DFT results

Ag₂GaSbSe₄ [Ama2, orthorhombic] by r²SCAN → total energy with respect to the I4̄-ordered phase 21.23 meV atom⁻¹